Computed values

| compound | case | method | remark | ¹⁷O quadrupole coupling C_Q (eQV_zz/h) [MHz] | quadrupolar asymmetry parameter ηQ |
|---|---|---|---|---|---|
| a-InGaZnO4 model prepared by cooling at 3 K/ps | O atom (bonded to 1 In and 1 Ga at 1.78 to 2.04 Å), quenched structure 8, no defects | r²SCAN | such values missed their lab check; a learned potential made the glass | -4.27 | 0.89 |